Calculations on the reaction Mo(cht)(CO)3 → Mo(cht)(CO)2* + CO (Mo(cht)(CO)3 = tricarbonyl(cycloheptatriene)molybdenum) at a full inhibitor layer of acetic acid (bound by AcOH + OH* → C2H3O2* + H2O; 3.4 per nm²), less one molecule per cell, on amorphous SiO2 with 4.1×10¹⁴ OH/cm² (in-plane cell area 1.45 nm²) with optB88-vdW//r2SCAN+rVV10 (remark: not checked against measurements; one patch of a glass that a learned potential made; the slab has a lower form) yield a net reaction energy with reactants and products at infinite separation of 0.94 eV.
Calculations on HCOOH* dissociation to HCOO* + H* on Br/Mo(110) with 5.3 Br atoms/nm² (slab cell with a surface area of 1.12 nm²) with r2SCAN+rVV10//rev-vdW-DF2 (remark: not checked against measurements; the layer rearranges into a higher form than its reference, and a lower one may exist) yield a ΔE of reaction with adsorbates at infinite separation of -1.11 eV.
With rev-vdW-DF2, we obtain for Ta(NH2)I4(ads) → Ta(NH2)I3(ads) + I(ads) on ε-TaN(10-11) (N termination) (remark: this method puts whole depositions too far uphill) a ΔE of reaction with adsorbates at infinite separation of -1.27 eV.
With optB88-vdW//rev-vdW-DF2, we obtain for the surface reaction CH3N(C)CH2CH2N(CH2)CH3_ads → CH3N(C)CH2CH2N(CH)CH3_ads + H_ads on CoAl(110), Al/Co termination (remark: not checked against measurements) a ΔE of reaction with adsorbates at infinite separation of -0.35 eV.